Computed values

Within DFT (PBE), rhombohedral ordered Sn₀.₃₇₅Si₀.₁₂₅Ge₀.₅ (R3) (+2% isotropic strain within the (0001) plane) is found to have a density of states N(E) averaged over approximately EF ± 0.2 eV of 0.373 states/eV per atom, a strain energy of 4.084 meV atom⁻¹ and a mean in-plane stress σ∥ (positive = tensile) of 1.360 GPa.

Within r2SCAN meta-GGA, monoclinic Ga₂AlSb₃ (C2/m) (-1% isotropic strain within the (001) plane) is found to have a density of states N(E) averaged over approximately EF ± 0.2 eV of 0.336 states/eV per atom, a strain energy of 2.108 meV atom⁻¹ and a mean in-plane stress σ∥ (positive = tensile) of -1.278 GPa.

tetragonal Zr₂Nb₂CN₃ (I4/mmm) (under an applied pressure of 10 GPa) was studied in DFT (PBEsol), where its density of states N(E) averaged over approximately EF ± 0.2 eV equals 0.354 states/eV per atom.

orthorhombic MgW (Cmmm) (-2% isotropic strain within the (010) plane) was studied in WC, where its density of states N(E) averaged over approximately EF ± 0.2 eV equals 0.542 states/eV per atom.

Within DFT (PBEsol), trigonal TaSi₄C₃Ge₂ (P3m1) (under an applied pressure of 2 GPa) is found to have a density of states N(E) averaged over approximately EF ± 0.2 eV of 0.303 states/eV per atom.

cubic ScAs (Fm-3m) (fixed YAs cell) was studied in DFT (PBE), where its density of states N(E) averaged over approximately EF ± 0.2 eV equals 0.135 states/eV per atom, its Hill-averaged shear modulus GH equals 33.48 GPa, its modulus of elasticity (Hill average) equals 77.60 GPa, its c11 equals 74.13 GPa, its c12 equals 19.83 GPa and its c44 equals 38.51 GPa.

Within LDA+U, Ba2FeNbO6 (P4/mmm) (-3% biaxial strain in the (001) plane) (remark: not the ground state) is found to have a density of states N(E) averaged over approximately EF ± 0.2 eV of 0.070 states/eV per atom, a spin polarization ratio near the Fermi energy of -11.75 % and a largest atomic spin magnetic moment of 4.187 μB.

Within r2SCAN meta-GGA, tetragonal Nb₂TaCN₂ (I4mm) is found to have a density of states N(E) averaged over approximately EF ± 0.2 eV of 0.400 states/eV per atom.

Within DFT (PBEsol), hexagonal TiSe (P6₃/mmc) (fixed TiTe cell) is found to have a density of states N(E) averaged over approximately EF ± 0.2 eV of 0.831 states/eV per atom.

Within DFT (PBE), Fe2Co2N (P4/mmm) (-1.2% biaxial strain in the (001) plane) is found to have a density of states N(E) averaged over approximately EF ± 0.2 eV of 0.925 states/eV per atom, a largest atomic spin magnetic moment of 2.306 μB, a strain energy of 4.035 meV atom⁻¹ and a mean in-plane stress σ∥ (positive = tensile) of -5.165 GPa.

tetragonal WHfS₄ (I-4) was studied in r2SCAN+rVV10, where its density of states N(E) averaged over approximately EF ± 0.2 eV equals 0.929 states/eV per atom.

Within WC, W2Mo (P-3m1) is found to have a density of states N(E) averaged over approximately EF ± 0.2 eV of 0.501 states/eV per atom and a mean magnitude of the group velocity on the Fermi surface of 7.920 10⁵ m/s.

tetragonal CuGaS₂ (P4/mmm) was studied in DFT (PBEsol), where its density of states N(E) averaged over approximately EF ± 0.2 eV equals 0.367 states/eV per atom and its mean magnitude of the group velocity on the Fermi surface equals 7.115 10⁵ m/s.

MnTe (P63/mmc) (-1.2% biaxial strain in the (0001) plane) was studied in WC, where its density of states N(E) averaged over approximately EF ± 0.2 eV equals 1.156 states/eV per atom, its mean magnitude of the group velocity on the Fermi surface equals 2.385 10⁵ m/s, its spin polarization ratio near the Fermi energy equals -39.71 % and its largest atomic spin magnetic moment equals 1.759 μB. In experiments on unstrained MnTe (NiAs type, P63/mmc), the ordered moment is 5 μB (for Mn).

Within DFT (PBE), monoclinic TaNbN (Cm) (-1.6% isotropic strain within the (001) plane) is found to have a density of states N(E) averaged over approximately EF ± 0.2 eV of 0.370 states/eV per atom, a strain energy of 9.329 meV atom⁻¹ and a mean in-plane stress σ∥ (positive = tensile) of -7.516 GPa.

Within DFT (PBEsol), monoclinic IrAl₃ (C2/m) is found to have a density of states N(E) averaged over approximately EF ± 0.2 eV of 0.309 states/eV per atom.